{"compound": "Zn4P5I", "space_group": "I-4", "method": "HSE06", "calculated minimum direct band gap [eV]": 2.73}
{"compound": "SrPbS2", "space_group": "#123", "method": "HSE06", "calculated minimum direct band gap [eV]": 1.39, "calculated band gap with SOC [eV]": 0.66}